Calculated properties

r²SCAN predicts that TaN (P-62m) (ε-phase, tensile loading axis [10-10], lateral and shear stresses relaxed) has a distance between the Ta-N neighbours that the load stretches most (at 0% tensile strain) of 2.041 Å, a distance between the Ta-N neighbours that the load stretches most (at 1% tensile strain) of 2.049 Å, a distance between the Ta-N neighbours that the load stretches most (at 2.5% tensile strain) of 2.061 Å, a distance between the Ta-N neighbours that the load stretches most (at 5% tensile strain) of 2.081 Å, a distance between the Ta-N neighbours that the load stretches most (at 7.5% tensile strain) of 2.102 Å and a distance between the Ta-N neighbours that the load stretches most (at 10% tensile strain) of 2.124 Å.